Calculated properties

[SevenNet-0 (machine-learned potential)] TaCo2Al (Fm-3m): minimum optical phonon frequency ω_min at the Γ point (imaginary modes negative) = 57.24 cm⁻¹
[LDA] V3Mo2 (R-3m): atomic volume = 13.5 Å³ per atom
[PBEsol] In2SiO (R-3m): incompressibility = 77 GPa
[PET-OMAD-S (machine-learned potential)] IrAl7 (Pmmm): formation energy from the elements = -0.22 eV/atom
[LDA] MgZn5S3Se3 (P3m1) (remark: doubtful: it includes the strain energy of another functional's geometry): formation energy from the elements = -0.85 eV/atom
[r2SCAN] Fr2Ga2P2O (C2/m): directional harmonic mean hole mass ⟨1/mh*⟩⁻¹ = 1.847 m_0
[PBEsol] SrLu2Se4 (Fd-3m): minimum optical phonon frequency ω_min at the Γ point (imaginary modes negative) = 38.91 cm⁻¹, ⟨ε∞⟩ = 5.874, mean long-wavelength refractive index = 2.424, signed birefringence (nε − nω) = 0.000
[HSE06] AlGeO3 (P-31m): calculated bandgap energy = 5.06 eV